film of orthorhombic scandium(III) sulfide (001) on orthorhombic germanium monosulfide (001) by r²SCAN+rVV10 with HSE06 band edges => valence band offset (Sc2S3 relative to GeS) -0.822 eV, conduction band offset (Sc2S3 relative to GeS) -0.578 eV
film of cubic zinc telluride (110) on cubic sodium selenide (111), coincidence cell 3 by r²SCAN+rVV10 with HSE06 band edges => valence band offset (ZnTe relative to Na2Se) -0.558 eV, conduction band offset (ZnTe relative to Na2Se) -1.47 eV
film of hexagonal gallium nitride (10-10) on orthorhombic Ge2ON2(010), coincidence cell 2 by r²SCAN+rVV10 with HSE06 band edges => valence band offset (GaN relative to Ge2ON2) 0.883 eV, conduction band offset (GaN relative to Ge2ON2) -0.376 eV
film of hexagonal gallium nitride (10-10) on cubic barium sulfide (100) by r²SCAN+rVV10 with HSE06 band edges => valence band offset (GaN relative to BaS) 0.0367 eV, conduction band offset (GaN relative to BaS) 0.171 eV
Pbam Pb3O4(100) on F-43m ZnTe(110) by r²SCAN+rVV10 with HSE06 band edges => valence band offset (Pb3O4 relative to ZnTe) -0.858 eV, conduction band offset (Pb3O4 relative to ZnTe) -1.15 eV
film of cubic zinc sulfide (110) on hafnium oxide (010) [Pbca] by r²SCAN+rVV10 with HSE06 band edges => valence band offset (ZnS relative to HfO2) 2.19 eV, conduction band offset (ZnS relative to HfO2) -0.411 eV
film of cation-ordered rock-salt lithium orthoniobate (110) on trigonal silica(10-11), coincidence cell 2 by r²SCAN+rVV10 with HSE06 band edges => valence band offset (Li3NbO4 relative to SiO2) 0.614 eV, conduction band offset (Li3NbO4 relative to SiO2) -1.77 eV
F-43m InSb(110) on P43212 Y2Ge2O7(101), fit 2 by r²SCAN+rVV10 with HSE06 band edges => valence band offset (InSb relative to Y2Ge2O7) 3.90 eV, conduction band offset (InSb relative to Y2Ge2O7) -1.84 eV
I4/mmm SrO2(001) on Pm-3m BaSnO3(100) by r²SCAN+rVV10 with HSE06 band edges => valence band offset (SrO2 relative to BaSnO3) 0.543 eV, conduction band offset (SrO2 relative to BaSnO3) 2.66 eV
film of rhombohedral manganese titanate (01-12) on hexagonal tungsten diselenide (0001) by r²SCAN+rVV10 with HSE06 band edges => valence band offset (MnTiO3 relative to WSe2) -0.670 eV, conduction band offset (MnTiO3 relative to WSe2) 1.27 eV
C2/m CuNbO3(021) on P-3m1 PtS2(0001) by r²SCAN+rVV10 with HSE06 band edges => valence band offset (CuNbO3 relative to PtS2) -0.447 eV, conduction band offset (CuNbO3 relative to PtS2) 0.594 eV
film of cubic calcium selenide (100) on monoclinic gallium oxide (100) by r²SCAN+rVV10 with HSE06 band edges => valence band offset (CaSe relative to Ga2O3) 3.22 eV, conduction band offset (CaSe relative to Ga2O3) 1.90 eV
P4/nmm PbBrF(001) on Pm-3m BaSnO3(100) by r²SCAN+rVV10 with HSE06 band edges => valence band offset (PbBrF relative to BaSnO3) -1.64 eV, conduction band offset (PbBrF relative to BaSnO3) -0.965 eV
film of rhombohedral calcium cyanamide (01-12) on cubic potassium magnesium fluoride (100) by r²SCAN+rVV10 with HSE06 band edges => valence band offset (CaCN2 relative to KMgF3) 3.73 eV, conduction band offset (CaCN2 relative to KMgF3) -1.22 eV
film of yellow thallium iodide (010) on trigonal strontium metaantimonate (10-11) by r²SCAN+rVV10 with HSE06 band edges => valence band offset (TlI relative to SrSb2O6) 2.89 eV, conduction band offset (TlI relative to SrSb2O6) 0.287 eV
film of cubic xenon(110) on high-temperature barium metasilicate (001) by r²SCAN+rVV10 with HSE06 band edges => valence band offset (Xe relative to BaSiO3) -1.53 eV, conduction band offset (Xe relative to BaSiO3) -1.02 eV